Q: What does HSE06 give for Fe substituting for Te (site 3 of 3) in monoclinic As2Te3 (1 in every 18 substituted) (remark: doubtful: it includes the strain energy of another functional's geometry)?
A: The substitutional energy is 1.86 eV.

Task: estimate the r²SCAN result for Ge substituting for O (next to 6 Ba) in Ba3SiO5 (space group I4/mcm, no. 140) (1 in every 20 substituted) (remark: doubtful).
Answer: highest spin magnetic moment among all atomic sites 1.012 Bohr magnetons

Q: What does HISS give for a sheet of PdSnSe4 (palladium tin selenide) (space group C2/m, no. 12) (4 ML)?
A: The computed E_gap is 0.90 eV.

Q: What does PET-MAD-S 1.6 (machine-learned potential) give for La8Sb2SeS5 (space group Fmmm, no. 69)?
A: The formation energy is -2.14 eV atom⁻¹.

Q: What does HSE06 give for a neutral vacancy on the Pd sublattice in a sheet of Pt3PdSe8 (platinum palladium selenide) (48-atom supercell)?
A: The distance between the outermost atomic planes is 3.625 angstrom, the mean radial displacement of the defect's first coordination shell (positive outward) is -0.111 angstrom and the largest atomic shift in the host crystal is 0.637 angstrom.

Q: What does PBEsol give for neutral Rh on the Co site in intermetallic TaMoRh3Co3 (space group P-6m2, no. 187) (24-atom supercell) (remark: doubtful)?
A: The total spin magnetic moment of the cell is 1.716 Bohr magnetons.

Task: estimate the HISS+SOC result for the (101) facet of Ba4SnP (barium tin phosphide) (space group P4/mmm, no. 123) (d_slab = 4.6 Å) (remark: doubtful: it includes the strain energy of another functional's geometry).
Answer: surface formation energy 0.34 J/m2

Q: What does r²SCAN give for the (001) surface of CsAgTeS3 (space group P21/c) (12.2 Å film) (remark: doubtful: it includes the strain energy of another functional's geometry)?
A: The surface formation energy is 0.54 J/m2.

Task: estimate the HSE06 result for the (100) Pb2SeTe surface (space group Pmn21, no. 31) (d_slab = 6.8 Å).
Answer: ionization energy 4.87 eV

Task: estimate the LDA result for N substituting for C in a sheet of Sc4C2F3 (1 in every 8 substituted).
Answer: E_vac − E_F 4.42 eV

Task: estimate the HSE06 result for Ti5TaN6 (titanium tantalum nitride) (space group C2/m, no. 12).
Answer: density of electronic states g(E) within roughly 0.4 eV on either side of the Fermi level 0.350 states/eV per atom

Task: estimate the r²SCAN result for the (010) cotunnite HfO2 surface (d_slab = 4.9 Å).
Answer: computed E_gap 5.11 eV
Measurements on bulk HfO2 (phase not stated) find a band gap of 6.0 eV.

Task: estimate the PET-MAD-S 1.6 (machine-learned potential) result for Cl substituting for Se in In2GaTe2Se (space group C2, no. 5) (1 in every 5 substituted).
Answer: substitutional energy -0.32 eV

Task: estimate the SevenNet-l3i5 (machine-learned potential) result for La3NPSb (space group P21/m, no. 11).
Answer: lowest optical phonon frequency at Γ (imaginary shown as negative) 49.34 cm^-1

Task: estimate the HSE06 result for the (001) Pd3AsSe surface (space group C2/m, no. 12) (d_slab = 12.8 Å).
Answer: density of electronic states g(E) within roughly 0.2 eV on either side of the Fermi level 0.466 states/eV per atom

Q: What does HSE06 give for the (11-20) intermetallic Fe5Co surface (space group P-3m1, no. 164) (d_slab = 4.0 Å)?
A: The E_vac − E_F is 4.94 eV.

Q: What does r²SCAN give for the (11-20) surface of HgSnSe (space group P3m1) (6.2 Å film)?
A: The electron affinity is 3.60 eV.

Q: What does BEEF-vdW give for Sc4As2SeS (space group P2/m, no. 10)?
A: The density of electronic states g(E) within roughly 0.4 eV on either side of the Fermi level is 0.430 states/eV per atom.

Q: What does r²SCAN+SOC give for the (0001) intermetallic Ir2Rh surface (space group P-3m1, no. 164) (d_slab = 6.6 Å)?
A: The computed E_gap is 0.00 eV.

Task: estimate the HSE06 result for InGa5AlSb7 (indium gallium aluminum antimonide) (space group P1, no. 1) (middle pair).
Answer: cell parameter a 7.590 angstrom, b-axis length 7.591 angstrom, c-axis lattice parameter 15.80 angstrom and d_min(In–In) 6.204 angstrom

Q: What does HSE06 give for neutral Mn on the W site (site 1 of 2) in Mn3WO6 (manganese tungsten oxide) (space group R-3, no. 148) (relative to the pure elements, supercell of 40 atoms) (remark: not the ground state; doubtful: it includes the strain energy of another functional's geometry)?
A: The ΔE_f is 3.18 eV.

Task: estimate the r²SCAN result for I substituting for Te in BeZn3Te4 (space group P-43m) (1 in 16).
Answer: substitutional energy 1.86 eV

Task: estimate the HSE06 result for the (010) intermetallic Zr2Pt2Ga surface (space group C2/c, no. 15) (d_slab = 8.4 Å) (remark: doubtful: it includes the strain energy of another functional's geometry).
Answer: surface formation energy 1.84 J/m2

Q: What does r²SCAN give for the (100) YRu2GeSi surface (space group I4mm, no. 107) (d_slab = 8.3 Å)?
A: The density of electronic states g(E) within roughly 0.2 eV on either side of the Fermi level is 0.719 states/eV per atom.

Task: estimate the SCAN0 result for As substituting for Se in RbFeSe2 (rubidium iron selenide) (space group C2/c, no. 15) (1 in every 16 substituted) (remark: doubtful).
Answer: computed largest eigenvalue gap in the neighborhood of the Fermi level 2.015 eV and computed highest occupied to lowest unoccupied eigenvalue gap 2.015 eV

Q: What does r²SCAN+SOC give for Sn substituting for In in intermetallic Nb3In (space group P4/mmm, no. 123) (1 in every 8 substituted)?
A: The density of electronic states g(E) within roughly 0.4 eV on either side of the Fermi level is 0.624 states/eV per atom.

Q: What does HSE06 give for the (010) facet of TlHgCl3 (thallium mercury chloride) (space group Pnma, no. 62) (d_slab = 8.6 Å)?
A: The electron affinity is 3.33 eV.

Task: estimate the PBEsol result for Ga2B5N6As (space group Cm, no. 8).
Answer: density of electronic states g(E) within roughly 0.4 eV on either side of the Fermi level 0.025 states/eV per atom

Task: estimate the mBEEF result for Cl substituting for Se in In2TeSe (space group R-3m, no. 166) (1 in every 7 substituted) (remark: doubtful: it includes the strain energy of another functional's geometry).
Answer: substitutional energy -0.51 eV

Q: What does PET-OMAD-S (machine-learned potential) give for Si substituting for Ga in intermetallic ZrCu2Ga (space group Fm-3m, no. 225) (1 in every 8 substituted)?
A: The substitutional energy is 0.29 eV.

Q: What does PET-MAD-S 1.6 (machine-learned potential) give for a neutral N interstitial in D019 WIr3 (24-atom cell, Ir-rich growth conditions)?
A: The ΔE_f is 3.00 eV.

Task: estimate the r²SCAN+D3(BJ) result for H substituting for O in Ba2SrSeO6 (space group Fm-3m, no. 225) (1 in every 24 substituted) (remark: doubtful: it includes the strain energy of another functional's geometry).
Answer: substitutional energy 4.26 eV